Computed values

hexagonal BN, B-C pair (B_{N}–C_{N}), at the measured lattice, charge 0, spin 1/2, about C1 symmetry, nucleus: B with 3 B at 1.59 to 1.76 Å and 1 C at 1.87 Å, part of the defect and with the most spin
functional: DFT-HSE06
remark: in a test radical the isotropic part was over 25% off the all-electron value
principal ¹¹B hyperfine value (smallest in size): -10.6 MHz
principal ¹¹B hyperfine value (middle in size): -12.8 MHz
principal ¹¹B hyperfine value (largest in size): 69.6 MHz
core-polarization part of the isotropic ¹¹B hyperfine coupling: -35.6 MHz